Calculated properties

rev-vdW-DF2 run on α-cristobalite SiO2(101) with 4.9 single silanols per nm², band of the Si-O stretch of OH bonded to Si (mixed with the bend of OH bonded to Si; motion of the slab's own bonds; the lower in wavenumber of 2 such; 2 modes per cell) at the reacting site after the step Ru(chd)(CO)3 → Ru(chd)(CO)2* + CO (chd = 1,3-cyclohexadiene), 1.6 nm² cell (remark: the product may have lower forms) finished: mean length of the stretching bonds = 1.642 Å